r2SCAN run on amorphous InGaZnO4, Ga atom (neighbours O at 1.86, 1.89, 1.92, 1.93 and 2.00 Å; nearest metal In at 2.94 Å), defect-free, quenched sample 7 (remark: not checked against measurements; a learned potential made the glass) finished: initial-state Ga 1s binding-energy shift (relative to its element's mean in the defect-free film) = -0.25 eV